| formula | case | theory | remark | shortest bond length Ru-Ru [Å] | longest bond length Ru-Ru [Å] | bond length Ru-N (to the adsorbate) [Å] |
|---|---|---|---|---|---|---|
| clean (0001) surface of ruthenium | surface Ru atom (bonded to 9 Ru, and to N of the adsorbate; 0.4 Å above the adsorbate-free surface's top heavy atom) beside reacted NF3 (split into N (on Ru) and 3 × F (on Ru)), surface coverage 0.99 nm⁻² | r2SCAN+rVV10 | other products may be lower | 2.72 | 2.96 | 1.62 |